Computed values

CaZn$_{11}$ (space group I4$_{1}$/amd, No. 141) (cell and coordinates from the r²SCAN meta-GGA) was studied in r²SCAN, where its ballistic-limit conductance per cross-sectional area, current crossing the (001) plane equals 0.287 ×10¹⁵ S/m², its ballistic-limit conductance per cross-sectional area, current crossing the (100) plane equals 0.335 ×10¹⁵ S/m², its ballistic-limit conductance per cross-sectional area, current crossing the (110) plane equals 0.329 ×10¹⁵ S/m², its ballistic-limit conductance per cross-sectional area, current crossing the (101) plane equals 0.314 ×10¹⁵ S/m² and its ballistic-limit conductance per cross-sectional area, current crossing the (111) plane equals 0.323 ×10¹⁵ S/m².